| compound | space group | system | method | remark | result |
|---|---|---|---|---|---|
| amorphous HfO2 with 6.7 OH per nm² | - | F atom (bonded to Ta, and to Hf of the surface; F-Ta 2.05 Å, F-surface Hf 2.15 Å) of intact adsorbed TaF5, coverage 0.84 per nm² | r²SCAN on r²SCAN+rVV10 geometries | one small patch, and a learned potential made the glass | initial-state Bader charge of F (no core hole) -0.72 e; Bader charge of F with the core hole (hole charge included) 0.00 e; increase in the adsorbate's Bader electron population with the core hole (an overestimate of the charge transfer) 0.20 |
| wurtzite zinc oxide | - | substitutional Ta impurity at the Zn site, in its lowest form at each charge | DFT (r2SCAN) | not checked against measurements | minimum eigenvalue of the elastic dipole tensor P(q = +3), electron chemical potential at the VBM (positive for a defect that expands the host) 13.9 eV; intermediate principal component of the defect elastic dipole in charge state +3, Fermi energy at the valence-band maximum, positive for a defect that expands the host 20.9 eV; largest elastic dipole eigenvalue at charge +3, Fermi energy at the valence-band maximum (positive if the lattice expands) 20.9 eV |
| SH/H-terminated Ge(100)-(2×1), one SH and one H per dimer, with the SH groups all on one side of the row | - | etch step (*Ge)2(*GeH)Ge(SH) + HF(g) → (*Ge)2GeF(SH) + *GeH2 (HF breaking the Ge-Ge dimer bond), at a site where one Ge atom starts bonded to S at 2.26, Ge at 2.45, Ge at 2.46, Ge at 2.50 Å, 1.28 nm² cell | r²SCAN+rVV10 | - | ZPE(TS) − ZPE(adsorbed state) -0.09 eV; ZPE(TS) − ZPE(separated reactants) -0.02 eV; ZPE contribution to the adsorption energy of the unreacted adsorbed state 0.07 eV; zero-point energy correction to the reaction energy, from separated reactants to product 0.01 eV |
| clean (010)-oriented NiSi surface (Pnma convention, b shorter than a and c) | - | I atom (bonded to Ti, and to Si of the surface) of intact adsorbed TiI4, coverage 0.89 per nm² | r²SCAN ΔSCF on r²SCAN+rVV10 geometries | not checked against measurements; the thin slab distorts; the surface is metastable, as it has a lower form; partly dissociated, with a bond stretched by over 18%; at best metastable, as a reacted form is lower | core-level I 3d5/2 binding-energy shift (relative to I bonded to Ti in gaseous titanium tetraiodide, after adding the adsorbate-free surface's work function) -2.25 eV; initial-state part of the I 3d5/2 shift (relative to I bonded to Ti in gaseous titanium tetraiodide, after adding the adsorbate-free surface's work function) 0.14 eV; final-state (screening) part of the I 3d5/2 shift (relative to I bonded to Ti in gaseous titanium tetraiodide, after adding the adsorbate-free surface's work function) -2.39 eV |
| reaction Ru(Me-amd)2(CO)2* → Ru(CH3NC(CH3)NCH2)(Me-amd)(CO)2* + H* on Ru(0001) precovered with 23.9 B per nm² | - | 1.59 nm² cell, Me-amd: N,N'-dimethylacetamidinate | RPBE//rev-vdW-DF2 | the saddle has no imaginary mode on a rigid slab; the surface itself rearranges; the search may have missed a lower arrangement of the layer | E_a,app (from the gas-phase reactant) 0.39 eV |
| Si(100)-(2×1) surface made up of H–Si–Si–NH2 dimers with all NH2 groups on one side of the row | - | band of the Hf-N stretch of N bonded to two C and Hf (mixed with the rock of CH3 bonded to C; rock of CH3 bonded to N; the higher in wavenumber of 2 such; 2 modes per cell) at the reacting site after the step N-H* + Hf(NEtMe)4 → N-Hf(NEtMe)3* + HNEtMe, 1.2 nm² cell | DFT (PBEsol) | not checked against measurements; the product may have lower forms | per-cell infrared absorption intensity for light polarized normal to the surface 2.2 km/mol |
| P21/c monoclinic phase of ZrO2 with Sr dopants on 3.12% of cation sites and Nb co-dopants on 6.25% | - | stress-free, one quasi-random Zr29Nb2SrO64 cell | hybrid DFT (HSE06) | - | ε_r^S (static, mean) 20.6; lowest eigenvalue of the clamped static dielectric tensor 16.8; intermediate principal low-frequency dielectric constant at constant strain, ionic plus electronic 21.5; maximum principal value of the clamped static dielectric tensor (constant strain) 23.5 |
| IrO2 | P42/mnm | S trapped at a vacancy of Ir, S next to 3 O, including the vacancy's formation, S taken from H2S with release of H2, removed Ir referred to the pure element | r²SCAN+rVV10 on rescaled r²SCAN geometries | not checked against measurements | solution energy without ZPE correction 3.00 eV; energy of dissolution (r2SCAN ZPVE included) 2.94 eV |